Simulation summary

r²SCAN+U run on trigonal thallium magnesium neptunium bromide TlMgNpBr6 (space group P-31c, trigonal) finished: mean Bader charge (Tl) = 0.75 e, mean Bader charge (Mg) = 1.72 e, mean Bader charge (Np) = 2.01 e, mean Bader charge (Br) = -0.75 e
r2SCAN meta-GGA run on SmZrF7 (space group P21) finished: mean Bader charge (Sm) = 2.45 e, mean Bader charge (Zr) = 2.91 e, mean Bader charge (F) = -0.77 e
r2SCAN meta-GGA run on orthorhombic intermetallic LaCoRu (space group Imma, orthorhombic) finished: mean Bader charge (La) = 1.18 e, mean Bader charge (Co) = -0.30 e, mean Bader charge (Ru) = -0.88 e
r2SCAN meta-GGA run on Sc2OsPt (space group Fm-3m) finished: mean Bader charge (Sc) = 1.61 e, mean Bader charge (Os) = -1.55 e, mean Bader charge (Pt) = -1.67 e
r2SCAN meta-GGA run on SrInAl (space group Ima2) finished: mean Bader charge (Sr) = 1.30 e, mean Bader charge (In) = -0.93 e, mean Bader charge (Al) = -0.37 e
r2SCAN meta-GGA run on rhombohedral intermetallic LaRhPt2 (space group R-3m, rhombohedral) finished: mean Bader charge (La) = 1.59 e, mean Bader charge (Rh) = -0.27 e, mean Bader charge (Pt) = -0.66 e
r²SCAN+rVV10 run on rhombohedral sodium lanthanum yttrium telluride Na4La3YTe8 (space group R-3m, rhombohedral) finished: mean Bader charge (Na) = 0.86 e, mean Bader charge (La) = 1.75 e, mean Bader charge (Y) = 1.89 e, mean Bader charge (Te) = -1.32 e
r2SCAN meta-GGA run on hexagonal intermetallic Sr2IrAl3 (space group P63/mmc, hexagonal) finished: mean Bader charge (Sr) = 1.25 e, mean Bader charge (Ir) = -3.75 e, mean Bader charge (Al) = 0.42 e
r2SCAN meta-GGA run on rhombohedral intermetallic La2PdPt (space group R-3m, rhombohedral) finished: mean Bader charge (La) = 1.50 e, mean Bader charge (Pd) = -1.38 e, mean Bader charge (Pt) = -1.62 e
r²SCAN+rVV10 run on Cu2ZnGeTe4 (space group I-42m) finished: mean Bader charge (Cu) = 0.19 e, mean Bader charge (Zn) = 0.56 e, mean Bader charge (Ge) = 0.43 e, mean Bader charge (Te) = -0.34 e
r2SCAN meta-GGA run on Ti8PdSi2Sb4 (space group I-42m) finished: mean Bader charge (Ti) = 1.10 e, mean Bader charge (Pd) = -0.63 e, mean Bader charge (Si) = -1.69 e, mean Bader charge (Sb) = -1.20 e
r2SCAN meta-GGA run on Ti2RuPt (space group Cmcm) finished: mean Bader charge (Ti) = 1.50 e, mean Bader charge (Ru) = -1.11 e, mean Bader charge (Pt) = -1.89 e